Computed values

GW (G0W0 from PBE) run on SnSi3C4 (space group P3m1), +3% biaxial strain in the (0001) plane finished: calculated smallest valence-to-conduction band gap at the same k-point = 3.456 eV
HSE06@PBE run on InI3 (space group P21/c) finished: calculated smallest valence-to-conduction band gap at the same k-point = 3.033 eV
GGA-PBEsol run on TiSiC₂ (space group P6₃mc), +1.5% equibiaxial strain in (0001) finished: calculated smallest valence-to-conduction band gap at the same k-point = 1.216 eV
GGA-PBEsol run on ordered Sn₀.₅Si₀.₅O₂ (space group P2), +2.4% equibiaxial strain in (100) finished: calculated smallest valence-to-conduction band gap at the same k-point = 2.139 eV